First-principles data

Calculations on Sr(OH)F (P21/m) with r2SCAN yield a net spin moment of 0.00 μB/atom. With OFR2, we obtain for the Sr-Au-Al compound SrAuAl₆ (P4/mmm, tetragonal) a net spin moment of 0.00 μB/atom.